Calculated properties

[DFT (r2SCAN)] Sr2PdAu [P21/m]: mean Bader charge (Sr) = 1.34 e, mean Bader charge (Pd) = -1.34 e, mean Bader charge (Au) = -1.33 e
[DFT (r2SCAN)] Na3AuO3 [P42/mnm]: mean Bader charge (Na) = 0.86 e, mean Bader charge (Au) = 0.90 e, mean Bader charge (O) = -1.16 e
[DFT (r2SCAN)] Y2Co5Ga4 [Fmmm]: mean Bader charge (Y) = 1.73 e, mean Bader charge (Co) = -0.51 e, mean Bader charge (Ga) = -0.23 e
[DFT (r2SCAN)] Y3Ag [#62]: mean Bader charge (Y) = 0.89 e, mean Bader charge (Ag) = -2.68 e
[r²SCAN+rVV10] C10H6Cl4CuF2N2 [#2]: mean Bader charge (Cu) = 1.05 e, mean Bader charge (C) = 0.37 e, mean Bader charge (N) = -1.29 e, mean Bader charge (H) = 0.15 e, mean Bader charge (Cl) = -0.41 e, mean Bader charge (F) = -0.69 e
[DFT (r2SCAN)] ScRh4Zn8 [#139]: mean Bader charge (Sc) = 1.64 e, mean Bader charge (Rh) = -0.80 e, mean Bader charge (Zn) = 0.20 e
[r²SCAN+rVV10] CuInTiTe3 [Cmcm]: mean Bader charge (Cu) = 0.14 e, mean Bader charge (In) = 0.62 e, mean Bader charge (Ti) = 1.49 e, mean Bader charge (Te) = -0.75 e
[DFT (r2SCAN)] Zr5Co2Ge [#140]: mean Bader charge (Zr) = 1.12 e, mean Bader charge (Co) = -1.76 e, mean Bader charge (Ge) = -2.07 e
[DFT (r2SCAN)] Ni4Zn5 [#139]: mean Bader charge (Ni) = -0.19 e, mean Bader charge (Zn) = 0.15 e
[DFT (r2SCAN)] SrPdGa4 [Pmma]: mean Bader charge (Sr) = 1.35 e, mean Bader charge (Pd) = -1.00 e, mean Bader charge (Ga) = -0.09 e
[DFT (r2SCAN)] MnPt6Sn [#123]: mean Bader charge (Mn) = 1.13 e, mean Bader charge (Pt) = -0.39 e, mean Bader charge (Sn) = 1.24 e
[r²SCAN+rVV10] Cs2Yb2AsP [#99]: mean Bader charge (Cs) = 0.64 e, mean Bader charge (Yb) = 1.32 e, mean Bader charge (As) = -1.94 e, mean Bader charge (P) = -1.98 e
[r²SCAN+U] hematophanite-type Pb4Fe3O8Br: mean Bader charge (Pb) = 1.36 e, mean Bader charge (Fe) = 1.86 e, mean Bader charge (O) = -1.29 e, mean Bader charge (Br) = -0.72 e
[DFT (r2SCAN)] TiCoRhAl [#216]: mean Bader charge (Ti) = 1.46 e, mean Bader charge (Co) = -0.93 e, mean Bader charge (Rh) = -2.27 e, mean Bader charge (Al) = 1.74 e
[DFT (r2SCAN)] Zr2CoAl3 [#166]: mean Bader charge (Zr) = 1.15 e, mean Bader charge (Co) = -1.78 e, mean Bader charge (Al) = -0.17 e
[DFT (r2SCAN)] CaZn8 [I4/mmm]: mean Bader charge (Ca) = 1.26 e, mean Bader charge (Zn) = -0.16 e